First-principles data

We ran hybrid DFT (HSE06) on TaRu5Al4 (space group P4/mmm) and found that its DOS near E_F (about ±0.2 eV) is 0.416 states/eV per atom.
We ran SCAN on Hf2Mo (space group P4/mmm) (at the lattice parameters of Ta2Mo) and found that its DOS near E_F (about ±0.2 eV) is 1.223 states/eV per atom.
We ran r2SCAN+rVV10+SOC on AlSc2In (space group Cmcm) and found that its DOS near E_F (about ±0.2 eV) is 0.499 states/eV per atom.
We ran vdW-DF-C09 on V3In (space group Pm-3n) and found that its DOS near E_F (about ±0.2 eV) is 1.936 states/eV per atom.